Calculated properties

trigonal Ta3CrAl2C2 (tantalum chromium aluminum carbide) [No. 156], neutral carbon-on-aluminum antisite (15-fold site), 32-atom host supercell by BEEF-vdW → DOS near E_F (about ±0.4 eV) 0.490 states/eV per atom
InBi3Te4 [I4/mmm], (100) surface, 16.0 Å film by HSE06 → work function Φ 3.9 eV
orthorhombic Na4Ag2SbBi [No. 38] by LDA → conduction-band effective mass 0.23 mₑ
monoclinic Ca8PtIn2 intermetallic [No. 12], (0 0 1) slab, slab thickness = 20.2 Å by SevenNet-0 (machine-learned potential) → surface energy 0.4 J/m²